Computed values

At the r²SCAN level, BN (space group Amm2, No. 38) shows a density of 1.55 g/cm³, an energy above competing phases of 99 meV/atom and a cohesive energy of 6.77 eV/atom. In experiments on BN (cubic, zincblende, F-43m), the density is 3.48 g/cm³ (theoretical density). In experiments on BN (zincblende, F-43m), the cohesive energy is 6.7 eV per atom.
At the r²SCAN level, Bi2Mg5Pb (space group I-4m2, No. 119) shows a density of 5.25 g/cm³, an energy above competing phases of 4 meV/atom and a cohesive energy of 2.26 eV/atom.
At the r²SCAN level, TaWC (space group P21212) (no spin) shows a density of 16.00 g/cm³, a cohesive energy of 8.23 eV/atom and a states at Fermi level of 0.35 per eV per atom.
At the r2SCAN+rVV10 level, CrS3V (space group R-3, No. 148) shows a density of 3.93 g/cm³, an energy above competing phases of 22 meV/atom and a cohesive energy of 4.71 eV/atom.
At the r2SCAN+U+rVV10 level, Cl3KNi (space group Pm-3m, No. 221) shows a density of 3.07 g/cm³ and an energy above competing phases of 38 meV/atom.
At the PBE level, MoSi2 (space group P6_222, No. 180) shows a density of 6.21 g/cm³, an energy above competing phases of 22 meV/atom, a cohesive energy of 5.61 eV/atom and a states at Fermi level of 0.017 per eV per atom. As measured, MoSi2 (tetragonal C11, I4/mmm) has a density of 6.3 g/cm³ (directly measured).
According to r²SCAN, RbScCr2O8 (space group C2/m) has a density of 2.94 g/cm³, an energy above competing phases of -70 meV/atom and a cohesive energy of 5.25 eV/atom.
According to r²SCAN, CuMn3O4 (space group R3m, No. 160) has a density of 4.95 g/cm³, a cohesive energy of 4.69 eV/atom and a states at Fermi level of 0.341 per eV per atom.